Computed values

r²SCAN+rVV10 gives a free-standing (001) slab of polar orthorhombic (Pca21) ZrO2 with 4 cation layers (polar axis c, in-plane lattice relaxed, with areas as cut, bare, faces named by its polarization as cut) (remark: this method missed its lab check; the film left that phase as it relaxed, and what it became depends on the search) a percent change in the distance between cation planes 1 and 2 with respect to the bulk (counting from the positively polarized surface) of -4.0 %, a percent change in the distance between cation planes 2 and 3 with respect to the bulk (counting from the positively polarized surface) of 13.5 % and a percent change in the distance between cation planes 3 and 4 with respect to the bulk (counting from the positively polarized surface) of -4.0 %. r²SCAN+rVV10 predicts that a free-standing brookite TiO2 nanosheet with (111) faces and 4 cation layers (indexed on a 9.2 × 5.4 × 5.1 Å cell, bare) (remark: this method missed its lab check) has a percent change in the distance between cation planes 1 and 2 with respect to the bulk (counting inward from each surface and averaging the two) of -0.3 % and a percent change in the distance between cation planes 2 and 3 with respect to the bulk (counting inward from each surface and averaging the two) of 0.6 %. r²SCAN+rVV10 gives a free-standing θ-Al2O3(001) slab (C2/m) with 6 cation layers (indexed on a 11.8 × 2.9 × 5.6 Å cell, 2×1 cell, with 1 NH3 taken up on each face per 34 Å² cell) (remark: not checked against measurements) a percent change in the distance between cation planes 1 and 2 with respect to the bulk (counting inward from each surface and averaging the two) of 0.5 %, a percent change in the distance between cation planes 2 and 3 with respect to the bulk (counting inward from each surface and averaging the two) of 0.1 % and a percent change in the distance between cation planes 3 and 4 with respect to the bulk (counting inward from each surface and averaging the two) of 0.0 %. r²SCAN+rVV10 gives a freestanding HfO2 membrane with (101) faces and 5 cation layers, derived from the tetragonal P42/nmc polymorph (indexed on a 3.6 × 3.6 × 5.2 Å cell, at -1.5% biaxial strain, bare) (remark: this method missed its lab check) a percent change in the distance between cation planes 1 and 2 with respect to the bulk (counting inward from each surface and averaging the two) of -3.0 % and a percent change in the distance between cation planes 2 and 3 with respect to the bulk (counting inward from each surface and averaging the two) of -1.1 %. r²SCAN+rVV10 predicts that a free-standing (111) film of 5 cation layers cut from monoclinic (P21/c) Hf0.5Zr0.5O2 (Hf and Zr in alternate planes, with 6 H2O taken up on each face per 49 Å² cell) (remark: not checked against measurements; some molecules are loosely bound and turn easily; sensitive to the arrangement of H) has a percent change in the distance between cation planes 1 and 2 with respect to the bulk (counting from the side with the higher vacuum level) of 0.1 %, a percent change in the distance between cation planes 2 and 3 with respect to the bulk (counting from the side with the higher vacuum level) of 0.4 %, a percent change in the distance between cation planes 3 and 4 with respect to the bulk (counting from the side with the higher vacuum level) of 0.3 % and a percent change in the distance between cation planes 4 and 5 with respect to the bulk (counting from the side with the higher vacuum level) of 0.2 %. r²SCAN+rVV10 predicts that a free-standing (100) film of 8 cation layers cut from rock salt (Fm-3m) AlN (bare) (remark: this method missed its lab check) has a percent change in the distance between cation planes 1 and 2 with respect to the bulk (counting inward from each surface and averaging the two) of -1.7 %, a percent change in the distance between cation planes 2 and 3 with respect to the bulk (counting inward from each surface and averaging the two) of 0.4 %, a percent change in the distance between cation planes 3 and 4 with respect to the bulk (counting inward from each surface and averaging the two) of -0.1 % and a percent change in the distance between cation planes 4 and 5 with respect to the bulk (counting inward from each surface and averaging the two) of 0.0 %. r²SCAN+rVV10 predicts that a free-standing (11-20) film of 4 cation layers cut from hexagonal (P-3m1) La2O3 (indexed on a 3.9 × 3.9 × 6.1 Å cell, bare) (remark: this method missed its lab check) has a percent change in the distance between cation planes 1 and 2 with respect to the bulk (counting inward from each surface and averaging the two) of -6.8 % and a percent change in the distance between cation planes 2 and 3 with respect to the bulk (counting inward from each surface and averaging the two) of 5.8 %. r²SCAN+rVV10 gives an unsupported MgO(100) film (NaCl structure, Fm-3m, 8 cation layers) (at -2% biaxial strain, bare) (remark: this method missed its lab check) a percent change in the distance between cation planes 1 and 2 with respect to the bulk (counting inward from each surface and averaging the two) of -0.9 %, a percent change in the distance between cation planes 2 and 3 with respect to the bulk (counting inward from each surface and averaging the two) of 0.2 %, a percent change in the distance between cation planes 3 and 4 with respect to the bulk (counting inward from each surface and averaging the two) of -0.1 % and a percent change in the distance between cation planes 4 and 5 with respect to the bulk (counting inward from each surface and averaging the two) of 0.0 %. r²SCAN+rVV10 gives free-standing wz-GaN(10-10) (bulk space group P6_3mc, thickness of 6 cation layers) (2×1 cell, with 2 H2O taken up on each face per 33 Å² cell) (remark: not checked against measurements) a percent change in the distance between cation planes 1 and 2 with respect to the bulk (counting inward from each surface and averaging the two) of 0.2 %, a percent change in the distance between cation planes 2 and 3 with respect to the bulk (counting inward from each surface and averaging the two) of -0.1 % and a percent change in the distance between cation planes 3 and 4 with respect to the bulk (counting inward from each surface and averaging the two) of -0.1 %. r²SCAN+rVV10 predicts that an unsupported slab model of β-Ga2O3(100) built from 6 cation layers of the C2/m crystal (indexed on a 12.2 × 3.0 × 5.8 Å cell, at -2% biaxial strain, bare) (remark: this method missed its lab check) has a percent change in the distance between cation planes 1 and 2 with respect to the bulk (counting inward from each surface and averaging the two) of -0.3 %, a percent change in the distance between cation planes 2 and 3 with respect to the bulk (counting inward from each surface and averaging the two) of -0.8 % and a percent change in the distance between cation planes 3 and 4 with respect to the bulk (counting inward from each surface and averaging the two) of -0.1 %. r²SCAN+rVV10 gives free-standing wz-ZnO(11-20) (bulk space group P6_3mc, thickness of 14 cation layers) (bare) (remark: this method missed its lab check) a percent change in the distance between cation planes 1 and 2 with respect to the bulk (counting inward from each surface and averaging the two) of -17.3 %, a percent change in the distance between cation planes 2 and 3 with respect to the bulk (counting inward from each surface and averaging the two) of 4.3 %, a percent change in the distance between cation planes 3 and 4 with respect to the bulk (counting inward from each surface and averaging the two) of -1.9 %, a percent change in the distance between cation planes 4 and 5 with respect to the bulk (counting inward from each surface and averaging the two) of 0.6 %, a percent change in the distance between cation planes 5 and 6 with respect to the bulk (counting inward from each surface and averaging the two) of -0.5 % and a percent change in the distance between cation planes 6 and 7 with respect to the bulk (counting inward from each surface and averaging the two) of 0.1 %. r²SCAN+rVV10 gives an isolated slab of 4 cation layers cleaved from bulk rutile SnO2 (P42/mnm) along the (100) plane (bare) (remark: this method missed its lab check) a percent change in the distance between cation planes 1 and 2 with respect to the bulk (counting inward from each surface and averaging the two) of 1.1 % and a percent change in the distance between cation planes 2 and 3 with respect to the bulk (counting inward from each surface and averaging the two) of 0.1 %.